Calculated properties

1. trigonal AsAl$_3$B$_2$N$_6$ in No. 156: rev-vdW-DF2 average volume per atom 9.5 Å³ per atom
2. InAl2BP4 in P3m1: r2SCAN E$_{form}$ -0.30 eV atom⁻¹